First-principles data

Formula, System, Theory, Remark, "ΔEB(O 1s, initial state) with respect to the pristine-film O average [eV]", "O 1s BE shift (initial state only, same atom, defective minus pristine) [eV]"
a-InGaZnO₄ at a low density of 4.75 g/cm³, "O atom (bonded to 1 Ga and 2 Zn; 3.65 Å from the defect) at interstitial H (charge -1; as a hydroxyl; nearest metals Ga at 2.6 Å, In at 2.9 Å, In at 3.0 Å, Ga at 3.8 Å and Zn at 3.8 Å)", r²SCAN, "not checked against measurements; a learned potential made the glass; metals trap two of the electrons, and in HSE06 such forms are almost never as stable as charge +1; without the cell's charged background, about 0.2 eV higher per unit of positive charge; with the core hole its sign may differ", -0.26, -0.24